Computed values

When 2H-SiC (P63mc) is calculated with PBEsol on HSE06 bands + spin-orbit coupling, the in-plane (ab) hole mobility at 300 K is 141.4 cm2/V·s, the hole mobility along the c axis at 300 K is 120.6 cm2/V·s, the 300 K average hole mobility in the plane of the applied strain is 141.4 cm2/V·s and the μ_p normal to the strained plane at 300 K is 120.6 cm2/V·s. As measured, SiC (4H, P63mc) has a hole mobility of 120 cm²/(V s) (in the basal plane, 298 K) and a hole mobility of 115 cm²/(V s) (along c, 298 K, light doping, 1e14 cm-3). As measured, SiC (6H, P63mc) has a hole mobility of 40 cm²/(V s) (300 K, drift mobility). When 2H-SnS₂ (P-3m1, #164) is calculated with PBEsol on HSE06 bands + spin-orbit coupling, the in-plane (ab) hole mobility at 300 K is 5.728 cm2/V·s, the hole mobility along the c axis at 300 K is 35.87 cm2/V·s, the 300 K average hole mobility in the plane of the applied strain is 5.728 cm2/V·s and the μ_p normal to the strained plane at 300 K is 35.87 cm2/V·s. We ran PBEsol on HSE06 bands + spin-orbit coupling on alpha-GaN and found that its in-plane (ab) hole mobility at 300 K is 65.09 cm2/V·s, its hole mobility along the c axis at 300 K is 49.62 cm2/V·s, its 300 K average hole mobility in the plane of the applied strain is 65.09 cm2/V·s and its μ_p normal to the strained plane at 300 K is 49.62 cm2/V·s. Experiment gives it a hole mobility of 30 cm²/(V s) (wurtzite, 300 K) and a hole mobility of 10 cm²/(V s) (hexagonal, 300 K).